Computed values

formula  symmetry  system  functional  remark  result
NbV3O10  Pm  -  BLYP  doubtful: it includes the strain energy of another functional's geometry  heat of formation -2.54 eV per atom
Sc2Te3  P-1  -  DFT-r2SCAN  -  unit-cell edge length a 7.178 angstrom; cell parameter along the b axis 7.186 angstrom; c lattice constant 13.82 angstrom
NiO2  P6_3mc  freestanding sheet, 4 layers  optPBE-vdW  -  CBM effective mass 0.84 mₑ
Ir2Ti(010) slab  Cmmm  11.8 Å film  DFT-r2SCAN  -  average distance from each atom to its closest neighbor 2.665 angstrom; film thickness (nucleus to nucleus) 9.787 angstrom; minimum distance between any two atoms 2.634 angstrom
Co2Sc2Si(100) slab  Immm  7.5 Å film  DFT-r2SCAN  -  specific surface energy 1.93 J m⁻²
NbPtGe  Pnma  (010) surface, 7.9 Å film  DFT-HSE06  doubtful: it includes the strain energy of another functional's geometry  specific surface energy 2.12 J m⁻²
IrV3Zr2(10-10) slab  P6_3/mmc  4.4 Å film  DFT-r2SCAN  -  WF 3.52 eV
Cr2In3ScO12  Amm2  -  DD-r²SCANH  -  energy at which optical absorption first reaches 10 per micrometre 4.106 eV; optical reflectance for 589 nm light 14.98 %; n at 589 nm 2.263; Im(ñ) at 589 nm 0.000; n at 193 nm 2.184; Im(ñ) at 193 nm 1.238
Mg3La4  Cmmm  Al substituting for Mg, 1 in 12  DFT-PBEsol  -  density of states within about 0.4 eV of the Fermi energy 1.334 states/eV per atom
Pt12ScMg3  P4/mmm  neutral Mg antisite on the Pt site (MgPt) (site 5 of 5), 32-atom cell  r²SCAN-L  -  density of states within about 0.4 eV of the Fermi energy 0.688 states/eV per atom
ordered Mg0.25Zn0.75S0.75Te0.25  Pm  substitutional Li impurity at the Zn site (LiZn) (site 3 of 3), 8.33% Li  r²SCAN+D3(BJ)  doubtful  net μ_spin per cell 0.333 Bohr magnetons; maximum local spin moment 0.066 Bohr magnetons
Al16Rh7Ti6  Fm-3m  neutral Mg interstitial (Mg_i), 29-atom cell  r²SCAN+rVV10  -  density of states within about 0.4 eV of the Fermi energy 0.461 states/eV per atom
Ge2Bi2Se5  Cm  -  DFT-r2SCAN  -  unit-cell edge length a 12.95 angstrom; cell parameter along the b axis 5.792 angstrom; c lattice constant 9.104 angstrom; density 6.273 g/cm³; average distance from each atom to its closest neighbor 2.649 angstrom; cell angle beta (conventional cell) 132.0 deg
PtFeZr2As2  I-42d  -  MACE-MPA-0 (machine-learned potential)  -  bulk modulus B0 153 GPa
La6YS8  I4/mmm  -  AM05  -  density of states within about 0.4 eV of the Fermi energy 0.449 states/eV per atom
Al3Zr12Mg  P4/mmm  substitutional Pb impurity at the Al site (PbAl) (site 2 of 2), 1 in 6  vdW-DF2  -  density of states within about 0.4 eV of the Fermi energy 0.982 states/eV per atom
Sn2Hf6Ge  P-62m  -  DFT-HSE06  -  density of states within about 0.2 eV of the Fermi energy 0.280 states/eV per atom
V7Ta6  R-3m  -  DFT-HSE06  -  calculated band-gap energy 0.00 eV
Na2ThAs2  P-3m1  (10-11) surface, 6.9 Å film  r²SCAN+SOC  -  CBM depth below vacuum 2.56 eV
VTiCl6  C2/m  -  HSE06+D3(BJ)  -  calculated maximum gap around the Fermi energy 1.399 eV; calculated energy gap between occupied and unoccupied states 1.399 eV; maximum local spin moment 2.324 Bohr magnetons
IrLu4La2Te2  Amm2  -  optPBE-vdW  -  volume per atom 28.0 Å³ per atom
Re3Ru  Imm2  (100) surface, 6.8 Å film  SevenNet-0 (machine-learned potential)  -  specific surface energy 3.08 J m⁻²
Zn2HgS2Te  P3m1  substitutional P impurity at the Te site (PTe) (next to 4 Zn), 1 in 8  DFT-PBEsol  doubtful  net μ_spin per cell 0.331 Bohr magnetons; maximum local spin moment 0.048 Bohr magnetons
Nb10Si6C  P-31m  -  HSE12  -  density of states within about 0.4 eV of the Fermi energy 0.359 states/eV per atom
TiRu4Rh3  Pmm2  -  MS0  -  density of states within about 0.4 eV of the Fermi energy 0.833 states/eV per atom
Al4Co3Rh  P4/mmm  substitutional Ni impurity at the Rh site (NiRh), 1 in 4  DFT-r2SCAN  doubtful  ΔE_sub 0.60 eV
CdGa4Bi4S  R3m  (010) surface, 8.9 Å film  PET-OMAD-S (machine-learned potential)  -  specific surface energy 0.32 J m⁻²
In2Rh(111) slab  Fm-3m  3.6 Å film  DFT-PBEsol  -  WF 4.26 eV
Ag3La5(110) slab  P4/mmm  5.3 Å film  vdW-DF2  -  WF 2.34 eV
ZnRhMg  I4mm  substitutional Ga impurity at the Zn site (GaZn), 1 in 9  DFT-HSE06  -  density of states within about 0.4 eV of the Fermi energy 0.221 states/eV per atom
Mo3Se4  R-3  Ti substituting for Mo, 1 in 12  DFT-PBEsol  -  ΔE_sub -1.22 eV
MnTa3  P4/mmm  -  MACE-MPA-0 (machine-learned potential)  -  heat of formation -0.11 eV per atom